First-principles data

With r2SCAN meta-GGA, we obtain for BaNiSi$_2$ (No. 59) a principal component of the electric field gradient at the barium site of -7.59 ×10²¹ V/m², a (V$_{xx}$ − V$_{yy}$)/V$_{zz}$ at the Ba site of 0.73, a Ba quadrupolar coupling magnitude of 43.3 MHz, a Ba NQR frequency ν$_{NQR}$ (highest line) of 23.5 MHz, a principal component of the electric field gradient at the nickel site of -1.00 ×10²¹ V/m² and a (V$_{xx}$ − V$_{yy}$)/V$_{zz}$ at the Ni site of 0.06.

With r2SCAN meta-GGA, we obtain for ThZn$_3$Ga (No. 107) a principal component of the electric field gradient at the thorium site of 16.3 ×10²¹ V/m², a (V$_{xx}$ − V$_{yy}$)/V$_{zz}$ at the Th site of 0.00, a Th quadrupolar coupling magnitude of 1229 MHz, a Th NQR frequency ν$_{NQR}$ (highest line) of 369 MHz, a principal component of the electric field gradient at the gallium site of 2.21 ×10²¹ V/m² and a (V$_{xx}$ − V$_{yy}$)/V$_{zz}$ at the Ga site of 0.00.

Calculations on BaAgGa$_2$Sn (No. 44) with r2SCAN meta-GGA yield a principal component of the electric field gradient at the barium site of 4.10 ×10²¹ V/m², a (V$_{xx}$ − V$_{yy}$)/V$_{zz}$ at the Ba site of 0.47, a Ba quadrupolar coupling magnitude of 23.4 MHz, a Ba NQR frequency ν$_{NQR}$ (highest line) of 12.1 MHz, a principal component of the electric field gradient at the silver site of -3.37 ×10²¹ V/m² and a (V$_{xx}$ − V$_{yy}$)/V$_{zz}$ at the Ag site of 0.96.

With r2SCAN meta-GGA, we obtain for Na$_2$Hg(CO$_3$)$_2$ (No. 148) a principal component of the electric field gradient at the oxygen site of -12.5 ×10²¹ V/m², a (V$_{xx}$ − V$_{yy}$)/V$_{zz}$ at the O site of 0.94, an O quadrupolar coupling magnitude of 7.76 MHz and an O NQR frequency ν$_{NQR}$ (highest line) of 2.07 MHz.

With r2SCAN+rVV10, we obtain for C$_7$H$_7$Cl$_2$NO$_2$S (No. 2) a principal component of the electric field gradient at the nitrogen site of -10.5 ×10²¹ V/m², a (V$_{xx}$ − V$_{yy}$)/V$_{zz}$ at the N site of 0.33, a N quadrupolar coupling magnitude of 5.18 MHz, a N NQR frequency ν$_{NQR}$ (highest line) of 4.31 MHz, a principal component of the electric field gradient at the sulfur site of 4.59 ×10²¹ V/m² and a (V$_{xx}$ − V$_{yy}$)/V$_{zz}$ at the S site of 0.37.

With r2SCAN meta-GGA, we obtain for Mg7Rh (R-3m) a principal component of the electric field gradient at the rhodium site of 1.23 ×10²¹ V/m² and a (V$_{xx}$ − V$_{yy}$)/V$_{zz}$ at the Rh site of 0.00.

Calculations on CaAg$_6$Au$_6$ (No. 71) with r2SCAN meta-GGA yield a principal component of the electric field gradient at the calcium site of 0.47 ×10²¹ V/m², a (V$_{xx}$ − V$_{yy}$)/V$_{zz}$ at the Ca site of 0.64, a Ca quadrupolar coupling magnitude of 0.467 MHz and a Ca NQR frequency ν$_{NQR}$ (highest line) of 0.096 MHz.

Calculations on C$_{11}$H$_{11}$NO$_4$ (No. 4) with r2SCAN+rVV10 yield a principal component of the electric field gradient at the nitrogen site of -8.57 ×10²¹ V/m², a (V$_{xx}$ − V$_{yy}$)/V$_{zz}$ at the N site of 0.30, a N quadrupolar coupling magnitude of 4.24 MHz and a N NQR frequency ν$_{NQR}$ (highest line) of 3.50 MHz.

Calculations on K2Ag2TeO6 (C2/m) with r2SCAN meta-GGA yield a principal component of the electric field gradient at the potassium site of -3.79 ×10²¹ V/m², a (V$_{xx}$ − V$_{yy}$)/V$_{zz}$ at the K site of 0.33, a K quadrupolar coupling magnitude of 5.53 MHz, a K NQR frequency ν$_{NQR}$ (highest line) of 2.81 MHz, a principal component of the electric field gradient at the silver site of 7.25 ×10²¹ V/m² and a (V$_{xx}$ − V$_{yy}$)/V$_{zz}$ at the Ag site of 0.80.

With r2SCAN+U, we obtain for CaYMn$_2$O$_6$ (No. 26) a principal component of the electric field gradient at the calcium site of -2.55 ×10²¹ V/m², a (V$_{xx}$ − V$_{yy}$)/V$_{zz}$ at the Ca site of 0.26, a Ca quadrupolar coupling magnitude of 2.51 MHz, a Ca NQR frequency ν$_{NQR}$ (highest line) of 0.535 MHz, a principal component of the electric field gradient at the yttrium site of -5.29 ×10²¹ V/m² and a (V$_{xx}$ − V$_{yy}$)/V$_{zz}$ at the Y site of 0.60.

With r2SCAN meta-GGA, we obtain for Ba$_2$ScPt$_7$As$_3$ (No. 119) a principal component of the electric field gradient at the barium site of 5.49 ×10²¹ V/m², a (V$_{xx}$ − V$_{yy}$)/V$_{zz}$ at the Ba site of 0.50, a Ba quadrupolar coupling magnitude of 31.3 MHz, a Ba NQR frequency ν$_{NQR}$ (highest line) of 16.3 MHz, a principal component of the electric field gradient at the scandium site of -0.07 ×10²¹ V/m² and a (V$_{xx}$ − V$_{yy}$)/V$_{zz}$ at the Sc site of 0.00.

With r2SCAN meta-GGA, we obtain for MgPd$_6$Ga (No. 65) a principal component of the electric field gradient at the magnesium site of 0.87 ×10²¹ V/m², a (V$_{xx}$ − V$_{yy}$)/V$_{zz}$ at the Mg site of 0.08, a Mg quadrupolar coupling magnitude of 4.17 MHz, a Mg NQR frequency ν$_{NQR}$ (highest line) of 1.25 MHz, a principal component of the electric field gradient at the gallium site of 5.08 ×10²¹ V/m² and a (V$_{xx}$ − V$_{yy}$)/V$_{zz}$ at the Ga site of 0.19.